Rb2LuAgCl6 in Fm-3m
functional: TM
calculated lowest direct bandgap: 4.109 eV